Calculated properties

At the r2SCAN+rVV10 level, Co₅Pd₂ in C2/m shows a theoretical energy band gap of 0.0 eV.
According to r2SCAN, a Ta₃CN₂(010) slab in Imm2 (film thickness 9.0 Å) (remark: doubtful: it includes the strain energy of another functional's geometry) has a γ_surf of 3.7 J/m2.
At the r2SCAN+rVV10 level, a NiAs-type chromium antimonide(101̄0) slab (film thickness 10.3 Å) shows a magnetic moment per atom of 1.5 μ_B/atom.
According to PBE, the (100) face of stishovite (silica) (film thickness 6.4 Å) has an electron affinity (EA) of 4.2 eV. In the lab, SiO2 (amorphous) shows an electron affinity of 0.9 eV (300 K, approximate).
According to PBEsol+D3(BJ), a sheet of H2CdO2 in P-3m1 (1 layer) has an electron effective mass m* of 0.40 m0.
According to PBEsol, HfCoNiSi₂ in I4̄m2 has an average DOS within approximately ±0.4 eV of the Fermi level of 0.627 states/eV per atom, a spin polarization ratio near the Fermi energy of -1.10 % and a max. atomic spin moment ms of 0.485 μ_B.
According to PBEsol, a Pt₃Au₂Ag(010) slab in Amm2 (film thickness 5.5 Å) has an average DOS within approximately ±0.2 eV of the Fermi level of 0.791 states/eV per atom.
At the PBEsol level, the neutral v(Nb) defect in TiNbCN in P4/mmm (supercell size: 32 atoms) shows an average displacement of first-nearest-neighbor atoms away from the defect site of -0.001 Å and a displacement d_max of the most displaced host atom of 0.079 Å.
At the PBE level, TiPtSi₂ in Pmn2₁ shows an atomic volume of 15 Å³ per atom.
According to PBE+D3(BJ), an atomically thin sheet of BiSbTe₃ in P2₁/m (thickness of 2 layers) has a mean nearest-neighbour (NN) spacing of 3.030 Å, a vertical height h between the lowest and highest atoms of 17.54 Å and an average layer spacing d_avg of 10.07 Å.
According to PBE, In substituting for Pd in IrPdGe in P4/nmm (1 in 8) has a substitution energy of -0.4 eV.
At the PBEsol level, the neutral Cuᵢ defect in Si₄C₃Ge in Pmm2 (relative to the pure elements, supercell of 32 atoms) shows a formation energy E_f of 2.6 eV.